- KHg₂F₅ (Immm): r2SCAN meta-GGA electron effective mass 0.45 mₑ
- LiF₅ (I4₁/amd): r2SCAN meta-GGA electron effective mass 0.53 mₑ
- C₂₂H₃₂S₄ (P1̄): r2SCAN+D3(BJ)-ATM electron effective mass 2.54 mₑ
- C4H10Br2CuN10 (P-1), at 8 GPa: HSEsol (remark: doubtful) electron effective mass 4.99 mₑ
- C₉H₁₀N₂ (P2₁): r2SCAN+D3(BJ) electron effective mass 1.36 mₑ
- KLaHfTiO6 (F-43m): r2SCAN meta-GGA (remark: doubtful) electron effective mass 0.68 mₑ
- Mg2GeO4 (Fd-3m), at 10 GPa: HSE06 hybrid DFT electron effective mass 0.36 mₑ
- RbCaH₃ (Pm3̄m), (001) plane strained biaxially by +1.6%: PBEsol+D3(BJ) (remark: doubtful) electron effective mass 0.46 mₑ
- thortveitite (Sc₂Si₂O₇), P = 7.5 GPa: DFT (PBEsol) electron effective mass 1.85 mₑ
- ScOI (Pmmn): GLLB-SC electron effective mass 1.64 mₑ
- RbBe4As3 (P4/mmm): r2SCAN+SOC electron effective mass 0.38 mₑ
- Ca2Si3O8 (C2/m): DFT (PBEsol) electron effective mass 0.48 mₑ
- SnGeSeTe (R3m): r2SCAN meta-GGA electron effective mass 0.24 mₑ
- C₂H₆Hg₂O₆S₂ (C2/c), P = 6 GPa: MS0 electron effective mass 0.69 mₑ
- C₇H₆Cl₄N₂O₂ (Cc), P = 8 GPa: rVV10 (remark: doubtful) electron effective mass 1.41 mₑ
- SrAu₂SiS₄ (I222): DFT (PBEsol) electron effective mass 0.29 mₑ